DFT results

Crystal, Symmetry, Case, measured, Functional, Calculated band gap [eV]
wurtzite MgSe, "P6₃mc, #186", -, "MgSe (zinc blende, F-43m): band gap 4.05 eV (300 K)", DD-r2SCANH, 4.51
brookite (TiO₂), -, [100]–[001] shear strain: +4.5%, "unstrained TiO2 (brookite, Pbca): band gap 3.0 eV", GFN1-xTB (tight binding), 2.06